Computed values

mBEEF run on AsBiSc2Zr2 (No. 107) finished: DOS within ~0.4 eV of EF = 0.836 states/eV per atom